Simulation summary

crystal & space group & theory & E_form [eV/atom] \\
\hline
Mg4Pd5Sb4 & R3m & r²SCAN+rVV10 & -0.63 \\